DFT results

| crystal | symmetry | case | functional | result | experiment |
|---|---|---|---|---|---|
| GaSb | - | (110) surface plane, 8.6 Å slab | HSE06@PBE | theoretical band gap Eg 1.05 eV | bulk GaSb (F-43m): band gap 0.67 eV (direct) |
| Sb2Se2Te | No. 166 | nanosheet, 2-layer | PBEsol+D3 | ionization potential 5.08 eV | - |
| Y2FeCo3B4 | No. 21 | - | MACE-MPA-0 (machine-learned potential) | transverse sound velocity vt of the polycrystalline aggregate 4.068 km/s; ΘD (elastic) 585.2 K | - |
| ZrSiS | No. 129 | (100) surface plane, 16.0 Å slab | GGA-PBE | surface energy σ 1.57 J/m2 | - |